LDA (VWN) gives hexagonal Mn3Ge (space group P63/mmc) a net magnetization of 1.71 μB/atom. In experiments on Mn3Ge (D0_22, I4/mmm), the saturation moment per atom is 0.23 μB (298 K, composition Mn3.4Ge).
r2SCAN gives Al₈NP₇ (space group P4̄m2, #115) a computed Eg of 1.24 eV.